First-principles data

(cyclopentadienyl)tris(dimethylamido)hafnium adsorbed on a full inhibitor layer of diethyl sulfide (bound by Et2S → C4H9S* + ½ H2; 2.7 per nm²) on pristine Cu(111) (1.48 nm² cell) was studied in rev-vdW-DF2//r²SCAN+rVV10 (remark: not checked against measurements), where its molecular adsorption energy (negative if bound) equals -0.65 eV.
Within ωB97M-V//r²SCAN+rVV10, Hf(NO3)4 adsorbed on a full inhibitor layer of (dimethylamino)trimethylsilane (bound by SiMe3(NMe2) + H* → SiC3H9* + C2H7N; 2.8 per nm²) on a-SiO2 with an OH site density of 4.1 sites/nm² (1.45 nm² cell) (remark: not checked against measurements; one patch of a glass that a learned potential made; the slab has a lower form) is found to have a molecular adsorption energy (negative if bound) of -0.79 eV.